First-principles data

formula, symmetry, case, functional, remark, result
tantalum metal, #136, "H–vacancy complex, lowest-energy Ta site, thermal-equilibrium vacancies, p(H2) = 1 bar, no compound formed", DFT-r2SCAN, not checked against measurements, log10 of the equilibrium concentration of dissolved H in atoms per host atom at 100 °C -34.9; log10 of the equilibrium concentration of dissolved H in atoms per host atom at 400 °C -21.0; log10 of the equilibrium concentration of dissolved H in atoms per host atom at 800 °C -14.5
amorphous gallium zinc oxide with an atomic Ga:Zn ratio of 2:1, -, "O atom (neighbours Ga at 1.90 Å (which has 4 O), Ga at 1.90 Å (4 O), Ga at 1.95 Å (4 O); 2.37 Å from the defect) at an O vacancy (charge +2; the missing O was bonded to 2 Ga and 2 Zn; nearest metals Ga at 2.2 Å, Zn at 2.4 Å, Ga at 2.4 Å, Zn at 2.7 Å and Zn at 2.8 Å)", LAK ΔSCF on r2SCAN geometries, "not checked against measurements; a learned potential made the glass; without the cell's charged background, about 0.2 eV higher per unit of positive charge", O 1s XPS binding energy shift vs. the mean over O atoms in the defect-free film 0.60 eV
gaseous AlMe2(AsH3), -, name: (arsine)dimethylaluminium, ωB97M-V//ωB97X-D3(BJ), -, rms radius of the added electron's orbital after fragmentation of the anion 2.4 Å
amorphous indium gallium oxide with an atomic In:Ga ratio of 1:1, -, "In atom (bonded to 5 O; 3.27 Å from the defect) at interstitial H (charge -1; as H on metal; nearest metals Ga at 1.5 Å, In at 2.3 Å, Ga at 3.2 Å, In at 3.3 Å and Ga at 3.3 Å)", HSE06 on r2SCAN geometries, "such values missed their lab check, which had only other elements; a learned potential made the glass; usually not the lowest form at this charge", quadrupole coupling constant C_Q of ¹¹⁵In 194 MHz
*CH3N → *CH3 + *N on Ni2Al3(10-11) (Al-terminated), -, -, RPBE//rev-vdW-DF2, -, "intrinsic activation energy of the surface step, from the adsorbed reactant 1.52 eV"
amorphous In-Ga-Zn oxide (In:Ga:Zn = 2:1:2), -, "O atom (neighbours Zn at 2.01 Å (which has 4 O), In at 2.07 Å (4 O), In at 2.23 Å (6 O), In at 2.30 Å (6 O); 3.77 Å from the defect) at an O vacancy holding one H (charge -1; as H on metal; the missing O was bonded to 2 In and 1 Ga; nearest metals Ga at 1.6 Å, In at 1.6 Å, In at 2.8 Å, Ga at 3.2 Å and Zn at 3.5 Å)", LAK ΔSCF on r2SCAN geometries, "not checked against measurements; a learned potential made the glass; it may ionize in a larger cell; metals trap two of the electrons, and in HSE06 such forms are almost never as stable as charge +1; without the cell's charged background, about 0.2 eV higher per unit of positive charge", O 1s XPS binding energy shift vs. the mean over O atoms in the defect-free film 0.33 eV
V_As–H complex near the interface of Al2O3 with In-terminated InAs(001), -, "2.0 Å below interface 1 on the InAs side, top Al2O3/cation-terminated InAs(001) interface", HISS, one site in one model; one charge is only metastable; includes a wider rearrangement of the stack; its depth differs with its charge; the same calculation in HSE06 missed its lab check, (+2/+1) charge transition level above the VBM of InAs 0.91 eV; (0/-1) charge transition level above the VBM of InAs 1.27 eV
nitrogen outdiffusion at the ruthenium (10-11) surface, -, "1.5 N atoms/nm², from the lowest-energy site at a depth of 2.15–4.3 Å to the lowest-energy site within 2.15 Å below the surface", BEEF-vdW + harmonic transition-state theory on rescaled rev-vdW-DF2 geometries and vibrations, the same calculation in rev-vdW-DF2 missed its lab check, decimal logarithm of the rate constant k in reciprocal seconds at 200 °C 1.2; decimal logarithm of the rate constant k in reciprocal seconds at 300 °C 3.3; decimal logarithm of the rate constant k in reciprocal seconds at 400 °C 4.7
pristine AlN(10-10), -, "ordered monolayer of the phosphonic acid C2H7O3P (R-PO(OH)2 → RPO3H* + H*, R = ethyl, H* on a surface anion)", rev-vdW-DF2, "this kind of calculation missed its lab check; at one density or more, protons moved, so the layer isn't quite the equation's product; at one density or more, the molecules pull a cation off the surface, and may etch it", "packing density with the lowest energy per molecule among 2.59, 3.24 and 4.32 3.24 molecules/nm²"
4H-SiC, P63mc, "Tc on Si's site, 4H polytype, charge +1, spin 1, on the quasi-cubic site of Si, about C3v symmetry, nucleus: Tc with 4 C at 1.97 to 1.99 Å, part of the defect and with the most spin", PBEsol on HSE06 geometries, "transition-metal guests' couplings missed their lab check; the orbital term is left out, and may be large", ⁹⁹Tc Fermi-contact hyperfine constant -141 MHz; technetium-99 anisotropic hyperfine coupling b (A∥ = a + 2b) 8.89 MHz
carbon-doped 2H-MoS2 (P63/mmc) at a doping level of 7.7×10²⁰ atoms/cm³ (2.08% S-site substitution), -, "layered bulk crystal, periodic neutral dopants, pristine r2SCAN+rVV10 cell, no SOC", r2SCAN on r2SCAN+rVV10 geometries, not checked against measurements; one dopant per cell can't show mixed charge states, number of free carriers each dopant contributes to the host bands 0.00
the reaction (MeCp)* + O* → cyclo[C(CH2)CHCHCHCH]* + OH* on Rh(100), -, -, harmonic transition-state theory on rev-vdW-DF2, this method missed its lab check on barriers, "log10 k_fwd (s⁻¹ per site, unit coverages) at 200 °C 5.2; log10 k_fwd (s⁻¹ per site, unit coverages) at 300 °C 6.4; log10 k_fwd (s⁻¹ per site, unit coverages) at 400 °C 7.2; log10 of the reverse rate constant in s⁻¹ at 300 °C, per site at unit coverages 4.1"
titanium monosilicide, #62, "copper diffusion via vacancies, on the Ti site, paired with a V_Ti, axes b < c < a", DFT-r2SCAN, not checked against measurements, solute–vacancy binding energy (positive = attractive) 0.30 eV
clean GaAs(110) surface, -, "Si atom (in SiH3; bonded to 3 H, and to As of the surface) of the adsorbed product of the step SiH3(NiPr2) → SiH3* + NiPr2*, adsorbed at a surface density of 0.74 × 10¹⁴ per cm²", HSE06 ΔSCF on r2SCAN+rVV10 geometries, "its lab check passed, but had no case like this; the product may have lower forms", "Si 2p3/2 core ionization energy (relative to the vacuum level of the surface with no adsorbate, calibrated using one experimental peak) 105.46 eV"
amorphous In-Ga oxide (In:Ga = 3:1), -, "O atom (bonded to 2 In and 2 Ga; 3.20 Å from the defect) at an O vacancy holding two H (charge 0; as two H on metals; the missing O was bonded to 3 In and 1 Ga; nearest metals In at 2.1 Å, Ga at 2.2 Å, In at 2.3 Å, In at 2.4 Å and In at 3.3 Å)", LAK on r2SCAN geometries, such values missed their lab check; a learned potential made the glass, electric quadrupole coupling constant C_Q of the O-17 nucleus 1.03 MHz
amorphous In-Ga-Zn oxide (In:Ga:Zn = 3:2:1), -, "Zn atom (bonded to 4 O; 2.88 Å from the defect) at an O vacancy holding one H (charge -1; as H on metal; the missing O was bonded to 2 In, 1 Ga and 1 Zn; nearest metals Ga at 1.6 Å, In at 2.1 Å, In at 2.2 Å, Zn at 2.9 Å and Zn at 3.0 Å)", LAK on r2SCAN geometries, "such values missed their lab check; a learned potential made the glass; it may ionize in a larger cell; metals trap two of the electrons, and in HSE06 such forms are almost never as stable as charge +1", C_Q(⁶⁷Zn) -15.3 MHz